Computed values

SiHCH3/Ru(0001) by r2SCAN+rVV10//rev-vdW-DF2 (remark: the same calculation in rev-vdW-DF2 missed its lab check; a bond is so stretched that an adsorbate may be little more than its pieces) => formation energy w.r.t. CH4(g) + SiH4(g) + H2(g) -2.30 eV
SiF2CH3 on Ni-terminated delta-Ni2Si(100) (axes b < a < c) by optB88-vdW//rev-vdW-DF2 (remark: the same calculation in rev-vdW-DF2 missed its lab check) => ΔE_form (ref. CH4(g), SiH4(g), HF(g), H2(g)) -3.40 eV